Relaxed structures from a DFT study of these cases, among others:
- the reaction Ga* + F* + HNMe2(g) → Ga(NMe2)* + HF(g) at the added Ga atom (originally bonded to 6 F) on GaF3(01-12) with one added GaF3 unit
- the reaction Ga(NMe2)* + 2 F* → GaF2(NMe2)(g) at the added Ga atom (originally bonded to 6 F) on GaF3(01-12) with one added GaF3 unit
- the reaction Ga* + 3 F* → GaF3(g) at the added Ga atom (originally bonded to 6 F) on GaF3(01-12) with one added GaF3 unit
- the reaction Ga* + 3 F* + HNMe2(g) → GaF2(NMe2)(g) + HF(g) at the added Ga atom (originally bonded to 6 F) on GaF3(01-12) with one added GaF3 unit
- the etch reaction GaF3(s) + HNMe2(g) → GaF2(NMe2)(g) + HF(g) of bulk GaF3 (R-3c)
- gaseous GaF2(NMe2)
- the reaction Ga* + F* + Ga(NMe2)3(g) → Ga(NMe2)* + GaF(NMe2)2(g) at the added Ga atom (originally bonded to 6 F) on GaF3(01-12) with one added GaF3 unit
- the reaction Ga* + 3 F* + Ga(NMe2)3(g) → GaF2(NMe2)(g) + GaF(NMe2)2(g) at the added Ga atom (originally bonded to 6 F) on GaF3(01-12) with one added GaF3 unit

They can include metastable forms and reference structures, such as a clean host or a free molecule. Learned potentials proposed many of the starting structures, and made any amorphous part.

A slab (C2F146Ga49H6N), relaxed in r2SCAN+rVV10 with the first 56 atoms held:
204
Lattice="14.2072 0 0 0.9766 14.1736 0 0 0 32.5" pbc="T T F"
F 6.819 0.623 6
F 13.922 0.623 6
F 3.511 4.167 6.001
F 10.614 4.166 6
F 7.306 7.71 6
F 14.411 7.71 6.001
F 3.999 11.253 6.001
F 11.103 11.253 6
F 2.131 0.551 7.268
F 9.235 0.551 7.268
F 4.355 1.89 7.332
F 11.459 1.89 7.331
F 5.927 4.095 7.269
F 13.031 4.095 7.268
F 1.047 5.433 7.332
F 8.151 5.433 7.331
F 2.62 7.638 7.269
F 9.723 7.638 7.268
F 4.843 8.977 7.332
F 11.947 8.977 7.331
F 6.415 11.182 7.269
F 13.519 11.181 7.269
F 1.536 12.52 7.332
F 8.639 12.52 7.331
Ga 0.254 0.226 7.605
Ga 7.357 0.226 7.605
Ga 4.05 3.77 7.606
Ga 11.153 3.77 7.605
Ga 0.742 7.313 7.606
Ga 7.846 7.313 7.605
Ga 4.538 10.857 7.606
Ga 11.642 10.857 7.605
Ga 3.792 0.278 8.02
Ga 10.896 0.278 8.02
Ga 0.484 3.821 8.02
Ga 7.588 3.821 8.02
Ga 4.28 7.365 8.02
Ga 11.384 7.365 8.02
Ga 0.973 10.908 8.02
Ga 8.076 10.908 8.02
F 7.137 2.047 8.249
F 14.241 2.047 8.249
F 2.252 3.317 8.225
F 9.355 3.317 8.225
F 3.829 5.591 8.25
F 10.933 5.591 8.249
F 6.048 6.86 8.226
F 13.151 6.86 8.225
F 7.626 9.134 8.249
F 14.729 9.134 8.25
F 2.74 10.403 8.226
F 9.844 10.403 8.225
F 4.318 12.678 8.249
F 11.421 12.678 8.249
F 6.536 13.947 8.225
F 13.639 13.947 8.225
F 4.573 3.446 9.466
F 11.673 3.446 9.463
F 1.25 6.99 9.478
F 8.358 6.996 9.466
F 5.07 10.531 9.459
F 12.142 10.562 9.497
F 1.748 14.075 9.466
F 8.852 14.083 9.467
F 3.41 0.88 9.708
F 10.524 0.868 9.714
F 7.21 4.426 9.707
F 14.322 4.4 9.716
F 3.935 7.969 9.712
F 11.028 7.96 9.712
F 7.715 11.519 9.709
F 14.787 11.521 9.696
F 2.955 11.514 10.808
F 5.758 0.892 10.851
F 12.871 0.884 10.875
F 1.013 2.218 10.9
F 8.111 2.25 10.87
F 2.465 4.407 10.862
F 9.563 4.436 10.86
F 4.843 5.78 10.881
F 11.919 5.78 10.88
F 6.269 7.994 10.898
F 13.371 7.954 10.949
F 1.515 9.31 10.869
F 8.601 9.34 10.874
F 10.062 11.54 10.919
F 5.297 12.874 10.869
F 12.401 12.868 10.921
Ga 0.461 0.448 11.223
Ga 7.562 0.476 11.218
Ga 4.271 4.01 11.219
Ga 11.369 4.009 11.216
Ga 8.066 7.561 11.223
Ga 4.75 11.096 11.207
Ga 0.985 7.521 11.253
Ga 11.864 11.094 11.291
Ga 1.21 11.088 11.428
Ga 4.02 0.471 11.475
Ga 11.118 0.473 11.488
Ga 0.72 3.992 11.487
Ga 7.819 4.025 11.473
Ga 4.529 7.555 11.489
Ga 11.61 7.554 11.488
Ga 8.309 11.117 11.479
F 2.214 0.034 11.823
F 9.304 0.064 11.834
F 3.734 2.297 11.843
F 10.82 2.306 11.827
F 6.014 3.592 11.832
F 13.114 3.573 11.827
F 0.429 5.8 11.847
F 7.512 5.851 11.835
F 2.753 7.072 11.791
F 9.793 7.123 11.803
F 4.217 9.389 11.841
F 11.297 9.378 11.828
F 13.634 10.649 11.831
F 6.496 10.687 11.819
F 0.916 12.916 11.83
F 7.995 12.946 11.836
F 0.094 1.028 13.027
F 7.164 1.128 12.982
F 3.902 4.645 12.994
F 11 4.64 12.988
F 0.769 8.061 13.015
F 7.786 8.2 13.022
F 4.375 11.745 12.975
F 11.579 11.674 13.087
F 4.548 0.128 13.239
F 11.652 0.167 13.24
F 1.27 3.63 13.243
F 8.347 3.673 13.23
F 8.829 10.788 13.233
F 1.845 10.872 13.164
F 5.051 7.24 13.262
F 11.901 7.195 13.282
F 2.429 0.963 14.417
F 9.528 1.088 14.421
F 13.395 4.507 14.441
F 8.651 5.996 14.395
F 12.252 9.463 14.421
F 6.726 11.692 14.414
F 13.911 11.842 14.401
F 4.831 2.436 14.48
F 11.952 2.437 14.452
F 6.265 4.568 14.48
F 1.693 5.924 14.501
F 2.979 8.198 14.523
F 5.339 9.54 14.502
F 9.082 13.12 14.486
Ga 0.629 0.714 14.741
Ga 7.734 0.742 14.676
Ga 4.461 4.242 14.686
Ga 11.584 4.229 14.668
Ga 8.256 7.775 14.736
Ga 4.932 11.325 14.666
Ga 1.224 7.708 14.835
F 14.776 9.532 14.902
Ga 12.116 11.317 14.857
F 1.987 13.063 14.914
F 13.702 7.055 14.977
Ga 1.405 11.252 14.982
Ga 4.239 0.672 15.084
Ga 11.314 0.71 15.088
Ga 0.999 4.225 15.083
Ga 8.085 4.246 15.073
Ga 4.762 7.772 15.127
F 10.058 8.031 15.088
Ga 8.518 11.348 15.076
Ga 11.96 7.728 15.181
F 9.927 3.785 15.347
F 3.252 10.857 15.329
F 6.095 0.285 15.393
F 13.181 0.302 15.429
F 2.84 3.754 15.407
F 6.617 7.305 15.399
F 8.03 9.489 15.391
F 10.34 10.925 15.362
F 4.772 12.982 15.445
F 11.813 13.086 15.393
F 0.539 2.382 15.49
F 7.59 2.412 15.456
F 4.308 5.917 15.451
F 11.441 5.856 15.523
F 12.798 10.867 16.54
F 3.821 1.217 16.684
F 10.965 1.329 16.682
F 0.608 4.791 16.69
F 7.804 4.885 16.672
F 1.133 8.087 16.693
F 4.483 8.336 16.748
F 8.122 11.86 16.696
F 1.076 10.955 16.772
N 12.408 8.201 17.031
Ga 13.998 9.458 17.165
H 10.854 9.67 17.192
H 13.589 6.434 17.339
C 12.799 6.993 17.83
C 11.265 8.839 17.754
H 10.486 8.09 17.911
H 11.929 6.35 17.964
H 11.605 9.195 18.728
H 13.145 7.324 18.81
F 14.153 9.636 18.886

A slab (C2F146Ga49H6N), relaxed in r2SCAN+rVV10 with the first 56 atoms held:
204
Lattice="14.2072 0 0 0.9766 14.1736 0 0 0 32.5" pbc="T T F"
F 6.819 0.623 6
F 13.922 0.623 6
F 3.511 4.167 6.001
F 10.614 4.166 6
F 7.306 7.71 6
F 14.411 7.71 6.001
F 3.999 11.253 6.001
F 11.103 11.253 6
F 2.131 0.551 7.268
F 9.235 0.551 7.268
F 4.355 1.89 7.332
F 11.459 1.89 7.331
F 5.927 4.095 7.269
F 13.031 4.095 7.268
F 1.047 5.433 7.332
F 8.151 5.433 7.331
F 2.62 7.638 7.269
F 9.723 7.638 7.268
F 4.843 8.977 7.332
F 11.947 8.977 7.331
F 6.415 11.182 7.269
F 13.519 11.181 7.269
F 1.536 12.52 7.332
F 8.639 12.52 7.331
Ga 0.254 0.226 7.605
Ga 7.357 0.226 7.605
Ga 4.05 3.77 7.606
Ga 11.153 3.77 7.605
Ga 0.742 7.313 7.606
Ga 7.846 7.313 7.605
Ga 4.538 10.857 7.606
Ga 11.642 10.857 7.605
Ga 3.792 0.278 8.02
Ga 10.896 0.278 8.02
Ga 0.484 3.821 8.02
Ga 7.588 3.821 8.02
Ga 4.28 7.365 8.02
Ga 11.384 7.365 8.02
Ga 0.973 10.908 8.02
Ga 8.076 10.908 8.02
F 7.137 2.047 8.249
F 14.241 2.047 8.249
F 2.252 3.317 8.225
F 9.355 3.317 8.225
F 3.829 5.591 8.25
F 10.933 5.591 8.249
F 6.048 6.86 8.226
F 13.151 6.86 8.225
F 7.626 9.134 8.249
F 14.729 9.134 8.25
F 2.74 10.403 8.226
F 9.844 10.403 8.225
F 4.318 12.678 8.249
F 11.421 12.678 8.249
F 6.536 13.947 8.225
F 13.639 13.947 8.225
F 4.573 3.446 9.467
F 11.673 3.447 9.464
F 1.22 7.022 9.522
F 8.364 6.99 9.46
F 5.068 10.529 9.458
F 12.144 10.558 9.493
F 1.752 14.069 9.459
F 8.852 14.083 9.466
F 3.411 0.882 9.708
F 10.518 0.874 9.71
F 7.216 4.428 9.708
F 14.325 4.403 9.716
F 3.933 7.969 9.71
F 11.028 7.982 9.7
F 7.706 11.522 9.705
F 14.787 11.508 9.701
F 5.759 0.89 10.85
F 2.948 11.509 10.808
F 12.869 0.886 10.856
F 1.018 2.22 10.89
F 8.114 2.249 10.87
F 2.469 4.406 10.867
F 9.568 4.44 10.865
F 4.856 5.774 10.88
F 11.92 5.781 10.859
F 6.269 7.99 10.895
F 1.51 9.303 10.939
F 8.596 9.339 10.859
F 10.053 11.538 10.9
F 5.292 12.871 10.867
F 12.397 12.872 10.909
F 13.385 7.97 11.012
Ga 0.46 0.45 11.209
Ga 7.563 0.475 11.218
Ga 4.274 4.01 11.222
Ga 11.374 4.01 11.22
Ga 8.068 7.559 11.212
Ga 4.743 11.093 11.205
Ga 0.992 7.52 11.35
Ga 11.854 11.098 11.279
Ga 1.203 11.091 11.439
Ga 4.02 0.469 11.473
Ga 11.118 0.476 11.48
Ga 0.723 3.991 11.485
Ga 7.824 4.023 11.473
Ga 4.53 7.552 11.48
Ga 11.611 7.56 11.451
Ga 8.302 11.115 11.473
F 2.212 0.035 11.816
F 9.305 0.062 11.83
F 3.738 2.296 11.846
F 10.821 2.308 11.826
F 6.019 3.589 11.831
F 13.117 3.568 11.825
F 7.521 5.851 11.838
F 2.77 7.044 11.796
F 9.801 7.125 11.79
F 4.215 9.383 11.836
F 11.285 9.378 11.819
F 6.489 10.684 11.813
F 13.62 10.662 11.833
F 0.912 12.922 11.826
F 7.995 12.944 11.835
F 0.419 5.786 11.873
F 0.089 1.039 13.001
F 7.169 1.124 12.983
F 3.905 4.643 13.001
F 11.014 4.641 12.998
F 7.802 8.2 13.004
F 4.362 11.745 12.972
F 11.544 11.687 13.064
F 4.556 0.12 13.233
F 11.658 0.177 13.229
F 1.277 3.634 13.245
F 8.367 3.673 13.228
F 11.925 7.154 13.23
F 0.859 7.98 13.153
F 8.823 10.779 13.223
F 1.84 10.883 13.172
F 5.025 7.228 13.26
F 12.297 9.47 14.336
F 2.438 0.957 14.397
F 9.533 1.087 14.416
F 13.395 4.527 14.443
F 6.276 4.557 14.447
F 8.73 5.99 14.392
F 6.721 11.674 14.401
F 13.885 11.824 14.381
F 4.843 2.43 14.48
F 11.951 2.454 14.475
F 5.311 9.532 14.453
F 9.081 13.108 14.492
Ga 0.632 0.69 14.703
Ga 7.741 0.733 14.676
Ga 4.474 4.234 14.689
Ga 11.591 4.255 14.692
F 1.664 5.908 14.659
Ga 8.292 7.764 14.709
Ga 4.927 11.318 14.657
F 3.004 8.149 14.752
Ga 12.081 11.314 14.825
F 2.009 13.057 14.855
F 13.656 7.066 15.043
Ga 11.94 7.743 15.05
F 10.09 8.087 15.03
F 14.846 9.546 14.972
Ga 1.387 11.276 14.982
Ga 4.242 0.666 15.077
Ga 11.32 0.708 15.081
Ga 0.995 4.177 15.089
Ga 8.094 4.246 15.064
Ga 1.212 7.693 15.11
Ga 4.831 7.75 15.124
Ga 8.512 11.326 15.076
F 6.666 7.21 15.301
F 10.326 10.882 15.341
F 6.098 0.283 15.392
F 13.183 0.265 15.394
F 7.604 2.409 15.448
F 2.854 3.739 15.411
F 9.941 3.81 15.375
F 8.011 9.46 15.374
F 3.245 10.864 15.352
F 4.776 12.973 15.441
F 11.792 13.082 15.363
F 0.53 2.335 15.458
F 4.344 5.9 15.491
F 11.449 5.914 15.532
F 12.721 10.874 16.522
F 3.819 1.206 16.677
F 10.975 1.303 16.685
F 0.546 4.552 16.734
F 7.771 4.883 16.653
F 12.32 8.402 16.736
F 8.088 11.844 16.684
F 4.857 8.348 16.767
F 1.003 11.135 16.782
N 0.988 8.104 17.069
H 2.717 9.363 17.145
Ga 13.911 9.597 17.225
H 13.771 6.572 17.511
C 2.232 8.594 17.735
H 2.925 7.766 17.862
C 14.651 7.026 17.951
H 1.198 6.257 18.09
H 1.978 8.998 18.718
H 14.396 7.465 18.918
F 13.691 9.862 18.927

A slab (C2F146Ga49H6N), relaxed in r2SCAN+rVV10 with the first 56 atoms held:
204
Lattice="14.2072 0 0 0.9766 14.1736 0 0 0 32.5" pbc="T T F"
F 6.819 0.623 6
F 13.922 0.623 6
F 3.511 4.167 6.001
F 10.614 4.166 6
F 7.306 7.71 6
F 14.411 7.71 6.001
F 3.999 11.253 6.001
F 11.103 11.253 6
F 2.131 0.551 7.268
F 9.235 0.551 7.268
F 4.355 1.89 7.332
F 11.459 1.89 7.331
F 5.927 4.095 7.269
F 13.031 4.095 7.268
F 1.047 5.433 7.332
F 8.151 5.433 7.331
F 2.62 7.638 7.269
F 9.723 7.638 7.268
F 4.843 8.977 7.332
F 11.947 8.977 7.331
F 6.415 11.182 7.269
F 13.519 11.181 7.269
F 1.536 12.52 7.332
F 8.639 12.52 7.331
Ga 0.254 0.226 7.605
Ga 7.357 0.226 7.605
Ga 4.05 3.77 7.606
Ga 11.153 3.77 7.605
Ga 0.742 7.313 7.606
Ga 7.846 7.313 7.605
Ga 4.538 10.857 7.606
Ga 11.642 10.857 7.605
Ga 3.792 0.278 8.02
Ga 10.896 0.278 8.02
Ga 0.484 3.821 8.02
Ga 7.588 3.821 8.02
Ga 4.28 7.365 8.02
Ga 11.384 7.365 8.02
Ga 0.973 10.908 8.02
Ga 8.076 10.908 8.02
F 7.137 2.047 8.249
F 14.241 2.047 8.249
F 2.252 3.317 8.225
F 9.355 3.317 8.225
F 3.829 5.591 8.25
F 10.933 5.591 8.249
F 6.048 6.86 8.226
F 13.151 6.86 8.225
F 7.626 9.134 8.249
F 14.729 9.134 8.25
F 2.74 10.403 8.226
F 9.844 10.403 8.225
F 4.318 12.678 8.249
F 11.421 12.678 8.249
F 6.536 13.947 8.225
F 13.639 13.947 8.225
F 4.573 3.448 9.467
F 11.67 3.442 9.464
F 1.249 6.993 9.479
F 8.351 6.996 9.467
F 5.071 10.531 9.46
F 12.142 10.563 9.498
F 1.75 14.076 9.466
F 8.852 14.084 9.468
F 3.414 0.88 9.709
F 10.528 0.863 9.717
F 7.215 4.423 9.71
F 14.327 4.403 9.717
F 3.937 7.966 9.714
F 11.007 7.981 9.694
F 7.718 11.515 9.712
F 14.789 11.526 9.695
F 2.958 11.516 10.812
F 5.762 0.891 10.856
F 12.873 0.88 10.877
F 1.015 2.222 10.9
F 8.115 2.247 10.877
F 2.467 4.411 10.866
F 9.564 4.433 10.869
F 4.844 5.78 10.886
F 11.912 5.774 10.852
F 6.268 7.996 10.909
F 13.37 7.955 10.933
F 1.517 9.313 10.857
F 8.598 9.336 10.879
F 10.064 11.537 10.922
F 5.3 12.874 10.87
F 12.405 12.865 10.928
Ga 0.465 0.45 11.224
Ga 7.566 0.473 11.222
Ga 4.272 4.011 11.222
Ga 11.37 4.004 11.22
Ga 8.062 7.558 11.228
Ga 4.753 11.096 11.208
Ga 0.985 7.53 11.257
Ga 11.864 11.092 11.296
Ga 11.603 7.553 11.438
Ga 1.212 11.088 11.426
Ga 4.024 0.471 11.477
Ga 11.123 0.468 11.494
Ga 0.723 3.997 11.491
Ga 7.82 4.022 11.479
Ga 4.527 7.555 11.494
Ga 8.311 11.114 11.485
F 2.217 0.037 11.826
F 9.308 0.059 11.838
F 3.736 2.298 11.844
F 10.826 2.301 11.833
F 6.016 3.588 11.833
F 13.116 3.576 11.824
F 7.511 5.848 11.842
F 2.75 7.075 11.795
F 9.793 7.114 11.783
F 4.215 9.39 11.841
F 11.295 9.368 11.816
F 13.636 10.643 11.824
F 6.497 10.686 11.822
F 0.925 12.916 11.836
F 7.998 12.943 11.839
F 0.427 5.81 11.851
F 0.095 1.04 13.024
F 7.176 1.122 12.988
F 3.904 4.642 12.997
F 11.007 4.626 13.001
F 0.779 8.101 13.016
F 7.808 8.19 13.034
F 4.38 11.744 12.977
F 11.582 11.659 13.094
F 4.552 0.13 13.241
F 11.659 0.166 13.248
F 1.27 3.632 13.245
F 8.355 3.677 13.238
F 11.899 7.139 13.214
F 1.838 10.845 13.162
F 8.837 10.781 13.237
F 5.044 7.24 13.267
F 12.274 9.434 14.336
F 2.439 0.981 14.421
F 9.54 1.076 14.438
F 13.39 4.49 14.427
F 8.67 5.998 14.422
F 6.742 11.68 14.424
F 13.916 11.822 14.394
F 4.836 2.438 14.492
F 11.938 2.432 14.501
F 6.266 4.568 14.467
F 1.703 5.92 14.475
F 2.974 8.195 14.542
F 5.343 9.535 14.504
F 9.101 13.108 14.487
Ga 0.638 0.729 14.735
Ga 7.746 0.728 14.682
Ga 4.461 4.243 14.691
Ga 11.587 4.233 14.691
Ga 4.947 11.324 14.665
Ga 1.217 7.69 14.835
Ga 8.273 7.773 14.755
F 13.697 7.029 14.902
Ga 12.124 11.271 14.865
F 2.004 13.074 14.859
Ga 11.966 7.7 15.048
F 14.793 9.534 14.982
Ga 1.418 11.271 14.971
Ga 4.247 0.672 15.088
Ga 11.322 0.682 15.104
Ga 0.996 4.237 15.09
Ga 8.079 4.241 15.082
Ga 4.764 7.772 15.134
F 10.094 8.038 15.085
Ga 8.544 11.336 15.09
F 3.261 10.861 15.32
F 6.102 0.278 15.392
F 13.2 0.293 15.432
F 2.839 3.76 15.414
F 9.93 3.812 15.377
F 6.622 7.305 15.397
F 8.045 9.48 15.406
F 10.356 10.88 15.373
F 4.78 12.982 15.443
F 11.834 13.048 15.395
F 0.542 2.389 15.498
F 7.6 2.403 15.454
F 4.314 5.917 15.458
F 11.474 5.887 15.532
F 12.82 10.787 16.527
F 3.83 1.207 16.691
F 10.969 1.257 16.713
F 0.585 4.837 16.676
F 7.761 4.866 16.677
F 1.097 8.012 16.693
F 12.501 8.284 16.707
F 8.136 11.878 16.696
F 4.484 8.338 16.756
F 1.11 11.056 16.775
Ga 14.111 9.487 17.205
N 14.176 9.467 19.011
H 14.417 7.38 19.111
H 13.754 11.522 19.183
C 13.943 8.188 19.668
C 13.554 10.585 19.706
H 12.876 7.952 19.785
H 12.466 10.478 19.818
H 14.392 8.215 20.666
H 13.987 10.666 20.709

A slab (C2F146Ga49H6N), relaxed in r2SCAN+rVV10 with the first 56 atoms held:
204
Lattice="14.2072 0 0 0.9766 14.1736 0 0 0 32.5" pbc="T T F"
F 6.819 0.623 6
F 13.922 0.623 6
F 3.511 4.167 6.001
F 10.614 4.166 6
F 7.306 7.71 6
F 14.411 7.71 6.001
F 3.999 11.253 6.001
F 11.103 11.253 6
F 2.131 0.551 7.268
F 9.235 0.551 7.268
F 4.355 1.89 7.332
F 11.459 1.89 7.331
F 5.927 4.095 7.269
F 13.031 4.095 7.268
F 1.047 5.433 7.332
F 8.151 5.433 7.331
F 2.62 7.638 7.269
F 9.723 7.638 7.268
F 4.843 8.977 7.332
F 11.947 8.977 7.331
F 6.415 11.182 7.269
F 13.519 11.181 7.269
F 1.536 12.52 7.332
F 8.639 12.52 7.331
Ga 0.254 0.226 7.605
Ga 7.357 0.226 7.605
Ga 4.05 3.77 7.606
Ga 11.153 3.77 7.605
Ga 0.742 7.313 7.606
Ga 7.846 7.313 7.605
Ga 4.538 10.857 7.606
Ga 11.642 10.857 7.605
Ga 3.792 0.278 8.02
Ga 10.896 0.278 8.02
Ga 0.484 3.821 8.02
Ga 7.588 3.821 8.02
Ga 4.28 7.365 8.02
Ga 11.384 7.365 8.02
Ga 0.973 10.908 8.02
Ga 8.076 10.908 8.02
F 7.137 2.047 8.249
F 14.241 2.047 8.249
F 2.252 3.317 8.225
F 9.355 3.317 8.225
F 3.829 5.591 8.25
F 10.933 5.591 8.249
F 6.048 6.86 8.226
F 13.151 6.86 8.225
F 7.626 9.134 8.249
F 14.729 9.134 8.25
F 2.74 10.403 8.226
F 9.844 10.403 8.225
F 4.318 12.678 8.249
F 11.421 12.678 8.249
F 6.536 13.947 8.225
F 13.639 13.947 8.225
F 4.572 3.449 9.468
F 11.669 3.442 9.464
F 1.252 6.988 9.475
F 8.35 6.997 9.466
F 5.074 10.53 9.456
F 12.127 10.577 9.529
F 1.747 14.075 9.465
F 8.852 14.085 9.467
F 3.407 0.883 9.707
F 10.522 0.859 9.717
F 7.211 4.427 9.708
F 14.323 4.397 9.717
F 3.94 7.97 9.713
F 11.014 7.982 9.697
F 7.726 11.525 9.708
F 14.787 11.52 9.696
F 5.754 0.896 10.844
F 2.959 11.52 10.801
F 12.867 0.883 10.873
F 1.012 2.217 10.907
F 8.11 2.253 10.872
F 2.464 4.407 10.865
F 9.561 4.435 10.867
F 4.847 5.781 10.885
F 11.916 5.772 10.86
F 13.371 7.947 10.938
F 6.269 8.002 10.916
F 1.529 9.309 10.866
F 8.599 9.34 10.872
F 5.297 12.877 10.864
F 10.077 11.54 10.977
F 12.4 12.859 10.963
Ga 0.457 0.447 11.222
Ga 7.557 0.479 11.216
Ga 4.269 4.013 11.221
Ga 11.367 4.003 11.218
Ga 0.99 7.52 11.248
Ga 8.064 7.562 11.226
Ga 4.751 11.097 11.201
Ga 11.604 7.549 11.443
Ga 1.219 11.088 11.423
Ga 11.878 11.085 11.358
Ga 4.018 0.473 11.471
Ga 11.114 0.469 11.49
Ga 0.72 3.992 11.492
Ga 7.816 4.027 11.475
Ga 4.527 7.557 11.491
Ga 8.308 11.12 11.475
F 2.212 0.032 11.819
F 9.297 0.069 11.84
F 3.733 2.299 11.844
F 10.817 2.303 11.83
F 6.013 3.592 11.833
F 13.111 3.57 11.825
F 0.425 5.8 11.844
F 7.508 5.852 11.84
F 2.755 7.063 11.786
F 9.793 7.106 11.771
F 4.211 9.392 11.839
F 13.662 10.625 11.841
F 6.492 10.688 11.812
F 0.911 12.916 11.825
F 7.987 12.951 11.832
F 11.304 9.354 11.851
F 0.09 1.017 13.031
F 7.149 1.138 12.977
F 3.898 4.646 12.997
F 11 4.628 12.999
F 0.785 8.059 13.005
F 7.829 8.192 13.038
F 4.381 11.75 12.97
F 4.548 0.132 13.236
F 11.654 0.179 13.24
F 1.269 3.635 13.249
F 8.347 3.682 13.235
F 11.859 7.145 13.236
F 8.795 10.78 13.225
F 1.859 10.915 13.165
F 11.676 11.595 13.178
F 5.038 7.244 13.268
F 2.422 0.953 14.404
F 9.511 1.12 14.41
F 13.381 4.483 14.414
F 8.679 6.003 14.41
F 6.729 11.707 14.423
F 4.819 2.442 14.491
F 11.933 2.431 14.495
F 6.258 4.571 14.469
F 1.697 5.927 14.512
F 12.278 9.408 14.486
F 5.349 9.54 14.486
F 9.064 13.132 14.475
F 2.967 8.192 14.572
F 13.922 11.834 14.575
Ga 0.625 0.709 14.745
Ga 7.72 0.752 14.669
Ga 4.452 4.249 14.692
Ga 11.581 4.226 14.685
Ga 4.943 11.324 14.655
Ga 1.2 7.703 14.843
Ga 8.275 7.775 14.763
F 13.688 7.009 14.887
F 14.806 9.535 14.861
Ga 1.444 11.227 14.996
Ga 12.122 11.263 15.045
F 1.986 13.062 14.98
Ga 4.228 0.675 15.081
Ga 11.285 0.701 15.075
Ga 0.986 4.232 15.092
Ga 8.074 4.251 15.075
Ga 11.959 7.654 15.078
Ga 4.767 7.775 15.133
Ga 8.508 11.352 15.064
F 10.087 8.015 15.186
F 3.28 10.845 15.333
F 10.29 10.859 15.28
F 11.718 13.097 15.334
F 6.084 0.295 15.397
F 13.165 0.307 15.424
F 2.832 3.764 15.419
F 9.923 3.804 15.369
F 6.624 7.295 15.388
F 8.023 9.484 15.401
F 4.773 12.979 15.439
F 0.542 2.375 15.494
F 7.58 2.418 15.458
F 4.313 5.923 15.464
F 11.47 5.86 15.558
F 3.79 1.204 16.681
F 10.943 1.234 16.706
F 0.547 4.805 16.677
F 7.772 4.891 16.668
F 1.005 8.087 16.692
F 8.174 11.872 16.7
F 12.527 8.171 16.77
F 4.522 8.361 16.753
F 1.171 10.874 16.798
N 12.606 10.919 16.947
H 13.883 12.645 17.016
Ga 13.978 9.492 17.226
H 10.914 9.65 17.332
C 13.115 12.165 17.611
H 12.29 12.865 17.741
C 11.406 10.516 17.757
H 10.697 11.344 17.784
H 13.526 11.91 18.589
H 11.73 10.283 18.773
F 14.131 9.348 18.948
